With PW6B95-D3(BJ)//ωB97X-D3(BJ), we obtain for the reactant complex of the gas-phase abstraction SnCl2 + GeH3 → SnCl + GeH3Cl (doublet) (remark: not checked against measurements) a relative enthalpy ΔH at 298 K (isolated reactants taken as zero) of -75.2 kJ mol⁻¹.
Calculations on the reactant complex of the oxygen-transfer reaction NiCl2 + N2O → NiOCl2 + N2 in the gas phase (triplet spin state) with ωB97M-V//ωB97X-D3(BJ) (remark: not checked against measurements) yield a relative enthalpy ΔH at 298 K (isolated reactants taken as zero) of -32.7 kJ mol⁻¹.
Calculations on the pre-reactive complex for the protonolysis reaction WO2Cl2 + CH3SH → WO2(CH3S)Cl + HCl in the gas phase (S = 0) with PBE0-D3(BJ)//ωB97X-D3(BJ) (remark: not checked against measurements) yield a relative enthalpy ΔH at 298 K (isolated reactants taken as zero) of -47.3 kJ mol⁻¹.
With PBE0-D3(BJ)//ωB97X-D3(BJ), we obtain for the pre-reactive complex for the protonolysis reaction Mo(CH3O)Cl3 + CH3OH → Mo(CH3O)2Cl2 + HCl in the gas phase (2S+1 = 3) (remark: not checked against measurements) a relative enthalpy ΔH at 298 K (isolated reactants taken as zero) of -82.9 kJ mol⁻¹.
Calculations on the pre-reactive complex of the abstraction Al(C2H5)3 + NH2 → Al(C2H4)(C2H5)2 + NH3 in the gas phase (S = 1/2) with PW6B95-D3(BJ)//ωB97X-D3(BJ) (remark: not checked against measurements) yield a relative enthalpy ΔH at 298 K (isolated reactants taken as zero) of -172.0 kJ mol⁻¹.
Calculations on the pre-reactive complex for the protonolysis reaction Ta(CH3O)5 + HCl → Ta(CH3O)4Cl + CH3OH in the gas phase (S = 0) with PW6B95-D3(BJ)//ωB97X-D3(BJ) (remark: not checked against measurements) yield a relative enthalpy ΔH at 298 K (isolated reactants taken as zero) of -27.3 kJ mol⁻¹.
Calculations on the product-side complex along the gas-phase abstraction path from YCl3 + SiCl3 to YCl2 + SiCl4 (S = 1/2) with PBE0-D3(BJ)//ωB97X-D3(BJ) (remark: not checked against measurements) yield a relative enthalpy ΔH at 298 K (isolated reactants taken as zero) of -67.6 kJ mol⁻¹.
With PBE0-D3(BJ)//ωB97X-D3(BJ), we obtain for an intermediate of the gas-phase ligand exchange Cu(hfac)(cod) + BH3 → CuH(cod) + BH2OC(CF3)(CHC(CF3)(O)) (singlet, with both the old and the new bonds; cod: 1,5-cyclooctadiene, hfac: hexafluoroacetylacetonate) (remark: not checked against measurements) a relative enthalpy ΔH at 298 K (isolated reactants taken as zero) of -93.5 kJ mol⁻¹.
Calculations on the encounter complex for gas-phase conversion of PtCl2(CO)2 and In(CH3)3 into Pt(CH3)Cl(CO)2 and In(CH3)2Cl by ligand exchange (S = 0) with r2SCAN-D4//ωB97X-D3(BJ) (remark: not checked against measurements) yield a relative enthalpy ΔH at 298 K (isolated reactants taken as zero) of -32.2 kJ mol⁻¹.
Calculations on the product complex of the gas-phase ligand exchange Sb(N(CH3)2)3 + SiH2Cl2 → Sb(N(CH3)2)2Cl + SiH2ClN(CH3)2 (singlet) with PBE0-D3(BJ)//ωB97X-D3(BJ) (remark: not checked against measurements) yield a relative enthalpy ΔH at 298 K (isolated reactants taken as zero) of -88.3 kJ mol⁻¹.
Calculations on the reactant complex of the gas-phase abstraction Ga(CH3)3 + O → Ga(CH2)(CH3)2 + OH (triplet) with PW6B95-D3(BJ)//ωB97X-D3(BJ) (remark: not checked against measurements) yield a relative enthalpy ΔH at 298 K (isolated reactants taken as zero) of -116.5 kJ mol⁻¹.
Calculations on the encounter complex for gas-phase conversion of MoBr4 and SiCl4 into MoBr3Cl and SiBrCl3 by ligand exchange (2S+1 = 3) with ωB97M-V//ωB97X-D3(BJ) (remark: not checked against measurements) yield a relative enthalpy ΔH at 298 K (isolated reactants taken as zero) of -11.1 kJ mol⁻¹.
With PBE0-D3(BJ)//ωB97X-D3(BJ) (ωB97X-V for some structures), we obtain for the product complex of the gas-phase protolysis Co(CH2CHCH2)(CO)3 + (CH3)3CNH2 → Co((CH3)3CNH)(CO)3 + CH3CHCH2 (singlet) (remark: not checked against measurements) a relative enthalpy ΔH at 298 K (isolated reactants taken as zero) of 62.9 kJ mol⁻¹.
With PBE0-D3(BJ)//ωB97X-D3(BJ) (ωB97X-V for some structures), we obtain for the pre-reactive complex for the protonolysis reaction ReCl5 + N2H4 → Re(NH2NH)Cl4 + HCl in the gas phase (2S+1 = 3) (remark: not checked against measurements; strong spin-orbit coupling is left out) a relative enthalpy ΔH at 298 K (isolated reactants taken as zero) of -128.1 kJ mol⁻¹.
Calculations on the pre-reactive complex for the protonolysis reaction TiI4 + PH3 → Ti(PH2)I3 + HI in the gas phase (S = 0) with ωB97M-V//ωB97X-D3(BJ) (remark: not checked against measurements) yield a relative enthalpy ΔH at 298 K (isolated reactants taken as zero) of -26.8 kJ mol⁻¹.
With ωB97M-V//ωB97X-D3(BJ), we obtain for the pre-reactive complex for the protonolysis reaction InF3 + H2O2 → In(OOH)F2 + HF in the gas phase (S = 0) (remark: not checked against measurements) a relative enthalpy ΔH at 298 K (isolated reactants taken as zero) of -96.6 kJ mol⁻¹.
With PW6B95-D3(BJ)//ωB97X-D3(BJ), we obtain for the encounter complex for gas-phase conversion of NiCl2 and SiH2Cl2 into NiHCl and SiHCl3 by ligand exchange (2S+1 = 3) (remark: not checked against measurements) a relative enthalpy ΔH at 298 K (isolated reactants taken as zero) of -39.7 kJ mol⁻¹.
With r2SCAN-D4//ωB97X-D3(BJ), we obtain for the pre-reactive complex for the protonolysis reaction Ti(OH)3F + H2O → Ti(OH)4 + HF in the gas phase (S = 0) (remark: not checked against measurements) a relative enthalpy ΔH at 298 K (isolated reactants taken as zero) of -39.4 kJ mol⁻¹.
Calculations on the reactant complex of the gas-phase oxygen transfer Ir(hfac)(CO) + N2O → IrO(hfac)(CO) + N2 (singlet; hfac: hexafluoroacetylacetonate) with PW6B95-D3(BJ)//ωB97X-D3(BJ) (remark: not checked against measurements; strong spin-orbit coupling is left out) yield a relative enthalpy ΔH at 298 K (isolated reactants taken as zero) of -141.5 kJ mol⁻¹.
With PW6B95-D3(BJ)//ωB97X-D3(BJ), we obtain for the reactant complex of the gas-phase ligand exchange SnCl2 + SiH(CH3)3 → SnHCl + SiCl(CH3)3 (singlet) (remark: not checked against measurements) a relative enthalpy ΔH at 298 K (isolated reactants taken as zero) of -38.6 kJ mol⁻¹.
Calculations on the reactant complex of the gas-phase ligand exchange Cu(acac)2 + AlI3 → Cu(acac)I + Al(acac)I2 (doublet; acac: acetylacetonate) with r2SCAN-D4//ωB97X-D3(BJ) (remark: not checked against measurements) yield a relative enthalpy ΔH at 298 K (isolated reactants taken as zero) of -145.7 kJ mol⁻¹.
Calculations on the SiH2I2···GeH2 reactant complex on the gas-phase insertion pathway to GeH2ISiH2I (S = 0) with PBE0-D3(BJ)//ωB97X-D3(BJ) (remark: not checked against measurements) yield a relative enthalpy ΔH at 298 K (isolated reactants taken as zero) of -58.2 kJ mol⁻¹.
Calculations on an intermediate species in the vapor-phase ligand exchange of Zr(CH3)F3 with Al(CH3)3 producing Zr(CH3)2F2 and Al(CH3)2F (off-path singlet with both the original and the newly formed bonds) with r2SCAN-D4//ωB97X-D3(BJ) (remark: not checked against measurements) yield a relative enthalpy ΔH at 298 K (isolated reactants taken as zero) of -83.6 kJ mol⁻¹.
With ωB97M-V//ωB97X-D3(BJ), we obtain for the pre-reactive complex of the abstraction GeCl2 + SiCl3 → GeCl + SiCl4 in the gas phase (S = 1/2) (remark: not checked against measurements) a relative enthalpy ΔH at 298 K (isolated reactants taken as zero) of -105.7 kJ mol⁻¹.